tetragonal La2Cu2S5 [P4_2/m, No. 84]
functional: PBEsol
density of electronic states g(E) within roughly 0.4 eV on either side of the Fermi level: 0.322 states/eV per atom
polycrystalline shear modulus in the Voigt-Reuss-Hill approximation: 23.53 GPa
Young's modulus E in the Hill approximation: 63.85 GPa
elastic stiffness c11: 103.4 GPa
elastic stiffness c12: 56.01 GPa
elastic stiffness c13: 53.67 GPa

Ti2SSeTe2 [R3m]
functional: HSE03+SOC
theoretical E_g: 0.49 eV

orthorhombic Rh7Ni5 [Pmm2, No. 25]
functional: r2SCAN
remark: doubtful: it includes the strain energy of another functional's geometry
E_f: 0.05 eV/atom

tetragonal WPtCu [I4mm, No. 107]
functional: PET-OMat-S (machine-learned potential)
elastic stiffness c11: 200.0 GPa
elastic stiffness c12: 291.0 GPa
elastic stiffness c13: 220.6 GPa
elastic stiffness c33: 362.8 GPa
elastic stiffness c44: 122.0 GPa

tetragonal WCr2PtC [P4/mmm, No. 123], ε_biax = -0.5% in the (001) plane
functional: HISS
density of electronic states g(E) within roughly 0.4 eV on either side of the Fermi level: 0.319 states/eV per atom
maximum local spin moment: 2.481 μ_B
total energy per atom referenced to zero strain: 1.004 meV atom⁻¹
mean in-plane stress (negative in compression): -2.577 GPa

Cd2CoC10N4O8H14Cl4 [P-1]
functional: PBEsol
remark: doubtful
CBM effective mass: 5.10 mₑ

rhombohedral Ga4B3As7 [R3m, No. 160], ε_biax = +2% in the (0001) plane
functional: PBEsol
volume: 19.3 Å3/atom

monoclinic AgPd3Au2Sn8 [Pm, No. 6]
functional: OFR2
density of electronic states g(E) within roughly 0.4 eV on either side of the Fermi level: 0.369 states/eV per atom

Ba2In7Sn [P-4m2]
functional: PET-OMat-S (machine-learned potential)
remark: without LO-TO splitting
highest-frequency Γ mode without LO–TO splitting: 153 cm⁻¹

monoclinic Ti8C2N3 [C2/m, No. 12]
functional: r2SCAN
E_f: -1.36 eV/atom

orthorhombic HMnOI [Pmc2_1, No. 26]
functional: PBEsol+DMFT
theoretical E_g: 2.92 eV

orthorhombic Sc2S3 [Fddd, No. 70], at a pressure of 1.5 GPa
functional: HSE06
longest Sc bond length in the first coordination shell: 2.589 Å
volume change: -2.342 %

BS [P63mc]
functional: r2SCAN+rVV10
E_f: 0.41 eV/atom

rhombohedral RbBrF2 [R-3m, No. 166]
functional: PBEsol
volume: 26.9 Å3/atom

cubic Ba2IrPtSe6 [Fm-3m, No. 225], at a pressure of 6 GPa
functional: r2SCAN
volume: 24.0 Å3/atom

tetragonal NiSbO4 [I4_1md, No. 109]
functional: r2SCAN
density of electronic states g(E) within roughly 0.4 eV on either side of the Fermi level: 0.123 states/eV per atom
spin polarization near the Fermi level: 93.20 %
maximum local spin moment: 1.030 μ_B

tetragonal Sr2RhFeGe2 [P-4m2, No. 115]
functional: SevenNet-0 (machine-learned potential)
volume: 22.7 Å3/atom

trigonal BaSrSc4O8 [P-31m, No. 162]
functional: PBEsol
theoretical E_g (direct): 4.143 eV

Sc2ZrNiCu2Al3 [Amm2], +1.5% biaxial strain in the (100) plane
functional: r2SCAN
lattice constant a: 3.469 Å
lattice parameter b: 12.16 Å
unit-cell edge length c: 6.963 Å
volumetric mass density: 5.063 g/cm3
mean nearest-neighbour distance: 2.595 Å
smallest first-neighbour distance of scandium: 2.735 Å

trigonal PbMn2Cl6 [P-31m, No. 162], uniaxial strain ε = -1% along [0001]
functional: r2SCAN
remark: doubtful
harmonic mean of the directional hole effective masses: 1.389 mₑ

monoclinic PtPd5 [C2/m, No. 12]
functional: RPA@PBEsol
remark: doubtful: it includes the strain energy of another functional's geometry
E_f: -0.03 eV/atom

tetragonal CoPd4Ga5 [P4/mmm, No. 123]
functional: MACE-MPA-0 (machine-learned potential)
E_f: -0.51 eV/atom

rhombohedral YAgSeTe [R-3m, No. 166], using the LaAgSeTe cell parameters
functional: r2SCAN
theoretical E_g: 1.87 eV

Mo2TaVSe8 [Pmm2]
functional: HSE06+D3(BJ)
total magnetic moment per atom: 0.13 μ_B/atom